Crystal & System & Functional & Remark & ¹¹⁵In nuclear quadrupole coupling constant (C_Q) [MHz] \\
\hline
amorphous InGaZnO4 & In atom (bonded to 5 O; to 6 O without the defect; 2.52 Å from the defect) at an O vacancy holding two H (charge +2; as one H on metal and a hydroxyl; the missing O was bonded to 2 In, 1 Ga and 1 Zn; nearest metals Ga at 2.0 Å, In at 2.2 Å, Zn at 2.5 Å, In at 2.5 Å and Zn at 3.2 Å) & LAK on r2SCAN geometries & such values missed their lab check, which had only other elements; a learned potential made the glass & 242 \\